Calculated properties

When the Ba_{Hf}–Ti_{Hf} complex in monoclinic HfO2 (charge -1, spin 1/2, about C1 symmetry, nucleus: Hf with 7 O at 2.04 to 2.20 Å, 2.15 Å from the atom with the most spin) is calculated with DD-PBE0 on HSE06 geometries (remark: this charge is never the stable one), the net spin on the atom (in its Voronoi cell) is -0.007 electrons.
We ran r2SCAN on HSE06 geometries on Sn on Si's site next to interstitial Ni in diamond cubic Si (Fd-3m) (charge +1, spin 1/2, about Cs symmetry, nucleus: Si with 4 Si at 2.34 to 2.36 Å, 4.57 Å from the atom with the most spin, mean of 2 alike) (remark: sensitive to the k-mesh) and found that its net spin on the atom (in its Voronoi cell) is 0.019 electrons.
We ran PBEsol on HSE06 geometries on the point defect Sc_{Hf} in zircon-type HfSiO4 (charge +1, spin 1, about C1 symmetry, nucleus: Hf with 8 O at 2.06 to 2.28 Å, 4.07 Å from the atom with the most spin) (remark: a lower, rearranged state exists) and found that its net spin on the atom (in its Voronoi cell) is -0.009 electrons.
We ran r2SCAN on HSE06 geometries on Ca on Si's site in 4H-SiC (P63mc) (4H polytype, charge +1, spin 3/2, on the quasi-cubic site of Si, about Cs symmetry, nucleus: C with 3 Si at 1.85 to 1.86 Å and 1 Ca at 2.25 Å, with the most spin, mean of 2 alike) (remark: a state with opposed spins is lower; the ground state is unsure) and found that its net spin on the atom (in its Voronoi cell) is 0.565 electrons.
When La on Zr's site next to Y on Hf's site in HfZrO4 (Pc) (polar orthorhombic phase, Hf and Zr in alternate (001) planes, charge -1, spin 1/2, about C1 symmetry, nucleus: La with 8 O at 2.27 to 2.84 Å, part of the defect, 2.33 Å from the atom with the most spin) is calculated with r2SCAN on HSE06 geometries (remark: this charge is never the stable one), the net spin on the atom (in its Voronoi cell) is 0.032 electrons.
We ran DD-PBE0 on HSE06 geometries on the point defect Se_{Si} in zinc-blende Si0.5Ge0.5 (F-43m) (an ordered alloy, charge +1, spin 1/2, about Td symmetry, nucleus: Ge with 4 Si at 2.40 Å, 3.78 Å from the atom with the most spin, mean of 12 alike) and found that its net spin on the atom (in its Voronoi cell) is 0.009 electrons.